First-principles data

the perovskite polymorph of KTaO3 ((001) epitaxial film at a biaxial misfit strain of -2%, P4mm phase, pseudocubic axes chosen so that a ≤ b) was studied in DFT (LDA) (remark: not checked against measurements), where its lattice constant a equals 3.878 Å, its lattice constant b equals 3.878 Å, its lattice constant c equals 4.013 Å, its volume per formula unit equals 60.36 Å³ and its mean bond angle at the anions that join octahedra equals 175.1 degrees.
An O atom (of a hydroxyl; neighbours In at 2.08 Å (which has 5 O), In at 2.13 Å (6 O); H at 0.991 Å; 0.99 Å from the defect) at interstitial H (charge -1; as a hydroxyl; nearest metals Ga at 2.4 Å, In at 2.6 Å, In at 2.6 Å, In at 2.6 Å and In at 2.9 Å) in a-InGaZnO (In:Ga:Zn = 2:2:1) was studied in LAK ΔSCF on r²SCAN geometries (remark: a learned potential made the glass; it may ionize in a larger cell; metals trap two of the electrons, and in HSE06 such forms are almost never as stable as charge +1; without the cell's charged background, about 0.2 eV higher per unit of positive charge), where its core-level O 1s binding-energy shift (relative to its element's mean in the defect-free film) equals 0.59 eV.
Within hybrid DFT (HSE06), a vacancy of O next to a vacancy of Ti in tetragonal SrTiO3 in I4/mcm (charge -1, spin 1/2, on the O site with 4 Sr and 2 Ti at a mean 2.49 Å, about C1 symmetry, nucleus: Sr with 11 O at 2.49 to 2.92 Å, 2.49 Å from the atom with the most spin) (remark: this charge is never the stable one; some of the distortion may be the host's own; the isotropic part lacks core polarization) is found to have an isotropic ⁸⁷Sr hyperfine coupling a of 3.27 MHz and an axial ⁸⁷Sr hyperfine coupling b (A∥ = a + 2b) of -0.28 MHz.
A Ga atom (neighbours O at 1.78, 1.84 and 1.85 Å; H at 1.61 Å; nearest metal Ga at 2.80 Å; 1.61 Å from the defect) at an O vacancy holding two H (charge 0; as two H on metals; the missing O was bonded to 3 Ga; nearest metals Ga at 1.6 Å, Ga at 2.0 Å, Ga at 2.1 Å, Ga at 3.5 Å and Ga at 3.5 Å) in a-GaZnO (Ga:Zn = 5:1) was studied in LAK on r²SCAN geometries (remark: such values missed their lab check; a learned potential made the glass), where its quadrupole coupling C_Q of ⁷¹Ga equals -18.7 MHz and its field-gradient asymmetry η equals 0.30.
Within r²SCAN+rVV10, one NH3 molecule in amorphous sp²-bonded BN (at one cell's bottleneck, in a ring of 7 B and 7 N atoms, centred 1.29 Å from the nearest atom of the undisturbed glass, closest contact N to B 1.45 Å) (remark: not checked against measurements; the glass is a bond-switching model; bonds of the glass change; for the intact gas, which may also react with the glass; a lower path may be missing) is found to have a barrier to permeation (highest point of the easiest path through the glass, relative to the free gas) of 2.99 eV, a barrier to diffusion (highest point of the easiest path through the glass, relative to the lowest site) of 4.43 eV and a zero-point correction to the barrier to permeation of 0.18 eV.
a bilayer of α-In2Se3 (fourfold side down) sliding from AbBcA BaAcB to AbBcA CbBaC stacking (stacking written from the bottom layer up, anion sites capitalized) was studied in DFT (LDA) (remark: not checked against measurements; rough, as the gap is nearly or fully closed; a layer's own planes slip at some shifts, so it may keep its form only by symmetry; the LDA lacks long-range dispersion), where its interlayer binding energy (in AbBcA CbBaC stacking) equals 11.41 meV/Å².
the reaction CH3CH2C* → CH3CHC* + H* on Ru/Si-terminated CsCl-type RuSi(110) was studied in RPBE//rev-vdW-DF2, where its activation barrier from the adsorbed reactant equals 0.51 eV.
Within transition-state theory on r²SCAN+rVV10, (2,4-dimethylpentadienyl)(ethylcyclopentadienyl)ruthenium adsorbed on a full inhibitor layer of (dimethylamino)trimethylsilane (bound by SiMe3(NMe2) + H* → SiC3H9* + C2H7N; 0.7 per nm²) on SiOCH model surface of methylated a-SiO2 (2.8 Si-CH3/nm², 1.4 OH/nm²) (1.45 nm² periodic slab, gas held at 10 Pa) (remark: not checked against measurements; one patch of a glass that a learned potential made; the slab may have a lower form; with estimated vibrations) is found to have a log10 of the equilibrium fractional coverage by the intact molecule, ignoring reactions (250 °C) of -9.1.
Within hybrid DFT (HSE06), wurtzite ZnO doped with Sc (4.17% of cation sites), charge-compensated by cation vacancies (2.08% of cation sites) (fully relaxed, single Zn45Sc2O48 SQS, single domain) (remark: not checked against measurements) is found to have a piezoelectric constant e31 of -0.49 C/m², a piezoelectric constant e15 of -0.41 C/m² and a piezoelectric constant e31,f of a clamped film of -1.35 C/m².
Within PBEsol + Boltzmann transport, ScGe (scandium monogermanide) in Cmcm (remark: the same calculation in r2SCAN missed its lab check) is found to have an electron mean free path at 295 K, as ρλ over the phonon-limited resistivity (along a) of 8.79 nm, an electron mean free path at 295 K, as ρλ over the phonon-limited resistivity (along b) of 9.56 nm, an electron mean free path at 295 K, as ρλ over the phonon-limited resistivity (along c) of 7.30 nm, a current-weighted electron mean free path at 295 K (along a) of 8.94 nm, a current-weighted electron mean free path at 295 K (along b) of 9.79 nm and a current-weighted electron mean free path at 295 K (along c) of 7.97 nm.
A Zr vacancy defect (Vac_Zr) in ordered Hf0.5Zr0.5O2 in Pc (net spin moment: 0 μB for charge 0, 1 μB for charge -1) was studied in DFT (r2SCAN) (remark: the same atoms are lower as another defect; a lower electronic state was found; such values missed their lab check), where its relaxation energy (charge 0, from the geometry of charge -1) equals 1.37 eV.
Within B3LYP-D4/C-PCM, the third transition state in the aqueous cleavage of the Si-N bond of Si(NH2)2(OH)-NHSiH3 (a cluster model of silicon nitride) by water (helped by ethylenediamine) (3 further explicit waters, etchant at 1 mol/L, associative path; at this point: 2 H transfers) is found to have a Si-N distance (bond to the leaving group) of 1.905 Å and a magnitude of the imaginary frequency of 899 cm-1.